| Formula | Space group | Case | Method | Mean density of states in a window of roughly ±0.2 eV centred on E$_{F}$ [states/eV per atom] |
|---|---|---|---|---|
| TiTaAl4 | Amm2 | (010) surface, 3.9 Å film | r2SCAN | 0.536 |
| (100) AgCuAl surface | C2/m | t$_{film}$ = 6.6 Å | LDA | 0.298 |
| PtAl2 | I4/mcm | (100) surface, 15.2 Å film | PBE | 0.424 |
| (11-20) Li$_{2}$F surface | P-3m1 | t$_{film}$ = 7.2 Å | PBEsol | 0.197 |